{"compound": "wurtzite gallium mononitride", "system": "interstitial lithium atom next to iron replacing gallium, charge +1, spin 5/2, about Cs symmetry, nucleus: Ga with 4 N at 1.94 to 1.95 Å, 3.19 Å from the atom with the most spin, mean of 2 alike, the lower in isotropic coupling's size of 2 such", "method": "DD-PBE0 on HSE06 geometries", "⁶⁹Ga quadrupole coupling constant [MHz]": -4.96, "Voronoi spin population of the atom [electrons]": 0.010}
{"compound": "monoclinic gallia", "system": "zinc replacing gallium next to zinc replacing gallium, charge -1, spin 1/2, on the Ga site with 4 O at a mean 1.84 Å and the Ga site with 4 O at a mean 1.84 Å, about Cs symmetry, nucleus: Ga with 4 O at 1.83 to 1.87 Å, 3.55 Å from the atom with the most spin, mean of 2 alike", "method": "PBEsol on HSE06 geometries", "⁶⁹Ga quadrupole coupling constant [MHz]": 14.6, "Voronoi spin population of the atom [electrons]": 0.000}